First-principles data

ZnSnO3 in C2/m, (100) surface, 12.6 Å film by HSE06@PBE -> ionization energy 7.61 eV
bismuth sulfide (Bi2S3) in No. 166, two-dimensional crystal, thickness of 2 layers by DFT-PBEsol -> ionization energy 6.07 eV